Calculated properties

[hybrid DFT (HSE06)] monoclinic HfO2 in P21/c, C on O's site, on the O site with 3 Hf neighbours at a mean 2.08 Å, net spin 0 μB at charge +2 and 1 μB at charge +1, in a metastable form at charge +2 (remark: one charge is never the lowest (negative U); the spin is unsure; a lower electronic state was found; the host also self-traps holes; such energies were too low in their lab check): vertical emission energy if radiative (hole capture at charge +1) = 1.51 eV, vertical photoionization energy (hole release from charge +2) = 3.98 eV